Simulation summary

cubic Y₂O₃, complex formed by Ge on the Y site and an O-site vacancy (Ge_{Y}–V_{O}), charge -2, spin 1/2, on the Y site with 6 O at a mean 2.28 Å, about C1 symmetry, nucleus: Y with 5 O at 2.20 to 2.36 Å and 1 Ge at 2.94 Å, 2.94 Å from the atom with the most spin / r²SCAN on HSE06 geometries / integrated spin magnetization in the atom's Voronoi volume 0.088 electrons
wurtzite AlN, complex formed by Si on the Al site and Zr on the Al site (Si_{Al}–Zr_{Al}), charge +1, spin 1/2, about C1 symmetry, nucleus: Al with 4 N at 1.87 to 1.92 Å, 2.99 Å from the atom with the most spin / HSE06 (remark: the isotropic part lacks core polarization) / aluminum-27 A-tensor principal value closest to zero 23.7 MHz / principal ²⁷Al hyperfine coupling of second-largest magnitude 24.6 MHz / largest-magnitude principal value of the ²⁷Al hyperfine tensor 24.9 MHz